Simulation summary

| formula | space group | method | shortest distance from Be to its first shell of neighbours [Å] | longest distance from Be to its first shell of neighbours [Å] |
|---|---|---|---|---|
| monoclinic BeCdSeTe<sub>3</sub>Zn<sub>2</sub> | Pm, #6 | r²SCAN | 2.420 | 2.505 |